Calculations on PbSe4 in P212121, #19 with DEVSIM and ngspice, from AMSET on HSE06's bands yield a RO delay per stage of 6.0 ps and an energy dissipated per ring stage in one oscillation period of 2.59 fJ.